Calculations on a Zr–vacancy defect pair (Zr_Hf–V_O) in monoclinic HfO2 (charge -1, spin 1/2, on the O site with 4 Hf at a mean 2.20 Å, about C1 symmetry, nucleus: O with 4 Hf at 2.12 to 2.26 Å, 3.89 Å from the atom with the most spin) with DD-PBE0 on HSE06 geometries yield an a_iso(¹⁷O) of -4.77 MHz, a ¹⁷O dipolar hyperfine coupling T (A∥ = a_iso + 2T) of -3.14 MHz, a ¹⁷O quadrupole coupling constant of -1.35 MHz and a N↑ − N↓ in the atom's Voronoi cell of 0.041 electrons.

Calculations on Cl on O's site next to Hf on Al's site in alpha-Al2O3 (space group R-3c) (charge +1, spin 1/2, about C1 symmetry, nucleus: O with 3 Al at 1.83 to 1.95 Å and 1 Hf at 2.08 Å, 2.08 Å from the atom with the most spin) with HSE06 yield an a_iso(¹⁷O) of -3.26 MHz, a ¹⁷O dipolar hyperfine coupling T (A∥ = a_iso + 2T) of -6.03 MHz, a ¹⁷O quadrupole coupling constant of -2.51 MHz, an asymmetry parameter η of 0.71, a N↑ − N↓ in the atom's Voronoi cell of 0.065 electrons and a PAW-sphere p spin population of the atom of 0.015 electrons.

With r²SCAN on HSE06 geometries, we obtain for a N–vacancy defect pair (N_O–V_O) in hexagonal La2O3 (space group P-3m1) (charge 0, spin 1/2, on the O site with 6 La at a mean 2.73 Å and the O site with 4 La at a mean 2.39 Å, about Cs symmetry, nucleus: O with 4 La at 2.30 to 2.45 Å, 2.3 Å from the atom with the most spin) (remark: in a test radical the isotropic part was over 25% off the all-electron value) an a_iso(¹⁷O) of -5.11 MHz and a ¹⁷O dipolar hyperfine coupling T (A∥ = a_iso + 2T) of -0.76 MHz.

With DD-PBE0 on HSE06 geometries, we obtain for Y on Hf's site next to a vacancy of O in HfSiO4 (space group I41/amd) (charge 0, spin 1/2, about Cs symmetry, nucleus: O with 1 Si at 1.62 Å, 1 Hf at 2.11 Å and 1 Y at 2.33 Å, 3.5 Å from the atom with the most spin, mean of 2 alike) (remark: this charge is never the stable one) an a_iso(¹⁷O) of -4.25 MHz, a ¹⁷O dipolar hyperfine coupling T (A∥ = a_iso + 2T) of -1.86 MHz, a ¹⁷O quadrupole coupling constant of -3.29 MHz and a N↑ − N↓ in the atom's Voronoi cell of 0.019 electrons.

With DD-PBE0 on HSE06 geometries, we obtain for a F–Li defect pair (F_O–Li_Ga) in beta-Ga2O3 (charge +2, spin 3/2, on the Ga site with 4 O at a mean 1.84 Å and the O site with 4 Ga at a mean 2.01 Å, about Cs symmetry, nucleus: O with 3 Ga at 1.86 to 1.97 Å, 4.91 Å from the atom with the most spin, mean of 2 alike) (remark: the ground state is unsure) an a_iso(¹⁷O) of -12.7 MHz, a ¹⁷O dipolar hyperfine coupling T (A∥ = a_iso + 2T) of -7.71 MHz, a ¹⁷O quadrupole coupling constant of 3.46 MHz and a N↑ − N↓ in the atom's Voronoi cell of 0.130 electrons.

With r²SCAN on HSE06 geometries, we obtain for a Cl–Ge defect pair (Cl_O–Ge_Zr) in monoclinic ZrO2 (charge 0, spin 1/2, on the O site with 3 Zr at a mean 2.09 Å, about C1 symmetry, nucleus: O with 1 Ge at 1.82 Å and 2 Zr at 2.06 to 2.17 Å, 1.82 Å from the atom with the most spin) (remark: this charge is never the stable one; in a test radical the isotropic part was over 25% off the all-electron value) an a_iso(¹⁷O) of -31.3 MHz and a ¹⁷O dipolar hyperfine coupling T (A∥ = a_iso + 2T) of -8.25 MHz.

With PBEsol on HSE06 geometries, we obtain for a Ga–vacancy defect pair (Ga_Hf–V_O) in ordered Hf0.5Zr0.5O2 (space group Pc) (polar orthorhombic phase, Hf and Zr in alternate (001) planes, charge -2, spin 1/2, on the O site with 2 Hf and 1 Zr at a mean 2.11 Å, about C1 symmetry, nucleus: O with 2 Hf at 2.11 to 2.25 Å and 2 Zr at 2.16 to 2.20 Å, 2.2 Å from the atom with the most spin) an a_iso(¹⁷O) of -4.92 MHz, a ¹⁷O dipolar hyperfine coupling T (A∥ = a_iso + 2T) of -4.78 MHz, a ¹⁷O quadrupole coupling constant of 1.03 MHz and a N↑ − N↓ in the atom's Voronoi cell of 0.060 electrons.

With DD-PBE0 on HSE06 geometries, we obtain for a Ge–vacancy defect pair (Ge_Y–V_Y) in cubic Y2O3 (space group Ia-3) (charge -1, spin 1/2, on the Y site with 6 O at a mean 2.28 Å and the Y site with 6 O at a mean 2.28 Å, about C1 symmetry, nucleus: O with 1 Ge at 1.81 Å and 3 Y at 2.42 to 2.50 Å, 2.89 Å from the atom with the most spin) (remark: this charge is never the stable one) an a_iso(¹⁷O) of -2.20 MHz, a ¹⁷O dipolar hyperfine coupling T (A∥ = a_iso + 2T) of -3.48 MHz, a ¹⁷O quadrupole coupling constant of -5.12 MHz and a N↑ − N↓ in the atom's Voronoi cell of 0.016 electrons.

Calculations on a Mn-for-Ge substitution in tetragonal GeO2 (charge -1, spin 2, about D2h symmetry, nucleus: O with 3 Ge at 1.86 to 1.93 Å, 3.45 Å from the atom with the most spin, mean of 4 alike) with r²SCAN on HSE06 geometries (remark: in a test radical the isotropic part was over 25% off the all-electron value) yield an a_iso(¹⁷O) of -0.78 MHz and a ¹⁷O dipolar hyperfine coupling T (A∥ = a_iso + 2T) of -0.25 MHz.

With DD-PBE0 on HSE06 geometries, we obtain for an Au-for-Mg substitution in B1 MgO (charge +1, spin 1, about Oh symmetry, nucleus: O with 5 Mg at 2.09 to 2.14 Å and 1 Au at 2.17 Å, 2.17 Å from the atom with the most spin, mean of 6 alike) an a_iso(¹⁷O) of -35.1 MHz, a ¹⁷O dipolar hyperfine coupling T (A∥ = a_iso + 2T) of -15.2 MHz, a ¹⁷O quadrupole coupling constant of -4.94 MHz and a N↑ − N↓ in the atom's Voronoi cell of 0.168 electrons.

With r²SCAN on HSE06 geometries, we obtain for Co on Ti's site in anatase TiO2 (space group I41/amd) (charge +1, spin 1, about Cs symmetry, nucleus: O with 1 Co at 1.85 Å and 2 Ti at 1.97 Å, 1.85 Å from the atom with the most spin) (remark: a lower, rearranged state exists; in a test radical the isotropic part was over 25% off the all-electron value) an a_iso(¹⁷O) of -4.32 MHz and a ¹⁷O dipolar hyperfine coupling T (A∥ = a_iso + 2T) of -2.98 MHz.

Calculations on a Ga–N defect pair (Ga_In–N_O) in bixbyite In2O3 (charge +3, spin 1, on the In site with 6 O at a mean 2.19 Å, about C1 symmetry, nucleus: O with 1 Ga at 1.97 Å and 3 In at 2.19 to 2.24 Å, 2.99 Å from the atom with the most spin) with HSE06 (remark: the ground state is unsure) yield an a_iso(¹⁷O) of -3.85 MHz, a ¹⁷O dipolar hyperfine coupling T (A∥ = a_iso + 2T) of -2.32 MHz, a ¹⁷O quadrupole coupling constant of -2.29 MHz, an asymmetry parameter η of 0.74, a N↑ − N↓ in the atom's Voronoi cell of 0.026 electrons and a s-orbital spin population in the atom's PAW sphere of 0.001 electrons.

Calculations on an Os-for-Zn substitution in wurtzite ZnO (space group P63mc) (charge +3, spin 1/2, about Cs symmetry, nucleus: O with 4 Zn at 1.93 to 1.99 Å, 3.94 Å from the atom with the most spin, mean of 2 alike) with r²SCAN on HSE06 geometries (remark: in a test radical the isotropic part was over 25% off the all-electron value) yield an a_iso(¹⁷O) of -3.89 MHz and a ¹⁷O dipolar hyperfine coupling T (A∥ = a_iso + 2T) of -1.03 MHz.

Calculations on an Ir-for-Ti substitution in antiferrodistortive SrTiO3 (charge 0, spin 1/2, about C1 symmetry, nucleus: O with 2 Ti at 1.89 to 2.03 Å and 2 Sr at 2.67 to 2.69 Å, 4.26 Å from the atom with the most spin) with r²SCAN on HSE06 geometries (remark: some of the distortion may be the host's own; in a test radical the isotropic part was over 25% off the all-electron value) yield an a_iso(¹⁷O) of -1.83 MHz and a ¹⁷O dipolar hyperfine coupling T (A∥ = a_iso + 2T) of -1.65 MHz.

Calculations on a F–H defect pair (F_O–H_i) in ZrSiO4 (space group I41/amd) (charge -1, spin 1/2, about C1 symmetry, nucleus: O with 1 Si at 1.65 Å and 2 Zr at 2.17 to 2.25 Å, 4.49 Å from the atom with the most spin) with r²SCAN on HSE06 geometries (remark: in a test radical the isotropic part was over 25% off the all-electron value) yield an a_iso(¹⁷O) of -7.30 MHz and a ¹⁷O dipolar hyperfine coupling T (A∥ = a_iso + 2T) of -0.28 MHz.

With DD-PBE0 on HSE06 geometries, we obtain for Zr on Si's site next to Zr on Si's site in alpha-quartz SiO2 (space group P3221) (charge -1, spin 1/2, about C1 symmetry, nucleus: O with 1 Si at 1.59 Å and 1 Zr at 1.97 Å, 1.97 Å from the atom with the most spin) (remark: a lower, rearranged state exists) an a_iso(¹⁷O) of -11.2 MHz, a ¹⁷O dipolar hyperfine coupling T (A∥ = a_iso + 2T) of -2.12 MHz, a ¹⁷O quadrupole coupling constant of -2.76 MHz and a N↑ − N↓ in the atom's Voronoi cell of 0.018 electrons.